{"compound": "tetragonal SnTiTe", "space_group": "P4/nmm", "method": "PET-OMat-S (machine-learned potential)", "remark": "without LO-TO splitting", "top optical phonon [cm-1]": 233}
{"compound": "orthorhombic Ga2Al3P3Bi2", "space_group": "Imm2", "method": "GGA-PBEsol", "remark": "without LO-TO splitting", "top optical phonon [cm-1]": 418}
{"compound": "trigonal HgGeS", "space_group": "P3m1", "system": "(0001)-plane biaxial strain: +2.4%", "method": "rVV10", "remark": "without LO-TO splitting", "top optical phonon [cm-1]": 322}
{"compound": "trigonal In2VZr3C2", "space_group": "P3m1", "method": "GGA-PBEsol", "remark": "without LO-TO splitting", "top optical phonon [cm-1]": 607}